formula, symmetry, system, method, result
KAs4O6Br, "P6/mmm, no. 191", "neutral interstitial Cu atom (Cu(i)), relative to the pure elements, supercell of 36 atoms", MACE-MPA-0+D3(BJ) (machine-learned potential), defect formation energy 0.50 eV
CdCuBi4S8, "C2/m, no. 12", -, DFT-PBEsol, theoretical bandgap 0.00 eV